Simulation summary

hybrid DFT (HSE06) predicts that BaPO3 (Fm-3m) has a calculated band gap of 2.01 eV.
DFT (r2SCAN) gives Co6InO8 (Fm-3m) a density of states within about 0.4 eV of the Fermi level of 0.466 states/eV per atom, a spin polarisation near the Fermi level of -86.64 % and a largest spin moment on one atom of 1.215 μB.